{"compound": "amorphous InGaZnO4", "system": "O atom (bonded to 2 In, 1 Ga and 1 Zn; 3.01 Å from the defect) at an O vacancy holding one H (charge -1; as H on metal; the missing O was bonded to 3 In and 1 Ga; nearest metals In at 2.1 Å, In at 2.3 Å, Ga at 2.4 Å, In at 2.6 Å and Ga at 3.7 Å)", "method": "r²SCAN", "remark": "not checked against measurements; a learned potential made the glass; metals trap two of the electrons, and in HSE06 such forms are almost never as stable as charge +1; without the cell's charged background, about 0.2 eV higher per unit of positive charge; with the core hole its sign may differ", "initial-state ΔBE(O 1s) vs. the O mean in the defect-free film [eV]": 0.46, "initial-state ΔBE(O 1s) vs. the same atom without the defect [eV]": 0.08}
{"compound": "amorphous mixed oxide of indium, gallium and zinc in the atomic proportions 2:1:1", "system": "O atom (bonded to 3 In; 3.27 Å from the defect) at an O vacancy holding one H (charge +1; as H on metal; the missing O was bonded to 1 In, 1 Ga and 1 Zn; nearest metals Ga at 1.8 Å, In at 2.3 Å, Zn at 2.6 Å, Ga at 3.3 Å and Zn at 3.5 Å)", "method": "r²SCAN", "remark": "not checked against measurements; a learned potential made the glass; without the cell's charged background, about 0.2 eV higher per unit of positive charge; with the core hole its sign may differ", "initial-state ΔBE(O 1s) vs. the O mean in the defect-free film [eV]": -0.33, "initial-state ΔBE(O 1s) vs. the same atom without the defect [eV]": 0.19}
{"compound": "amorphous mixed oxide of indium, gallium and zinc in the atomic proportions 10:1:1", "system": "O atom (bonded to 3 In; 3.16 Å from the defect) at interstitial H (charge -1; as H on metal; nearest metals In at 1.9 Å, In at 2.2 Å, In at 2.5 Å, In at 3.4 Å and In at 3.6 Å)", "method": "r²SCAN", "remark": "not checked against measurements; a learned potential made the glass; usually not the lowest form at this charge; includes a lasting rearrangement of the glass; without the cell's charged background, about 0.2 eV higher per unit of positive charge; with the core hole its sign may differ", "initial-state ΔBE(O 1s) vs. the O mean in the defect-free film [eV]": -0.22, "initial-state ΔBE(O 1s) vs. the same atom without the defect [eV]": 0.04}